Calculated properties

| Compound | System | Functional | Remark | Zero-point contribution to the reaction enthalpy [kJ/mol] |
|---|---|---|---|---|
| gas-phase reaction MoOF4 + Si(OOH)(OSiH3)3 → Mo(OOSi(OSiH3)3)(OH)F4 | second reactant: a molecular model of a hydroperoxide; surface modeled: silica | ωB97X-D3(BJ) | the new group bends back onto the metal, which a surface may not allow | 5.5 |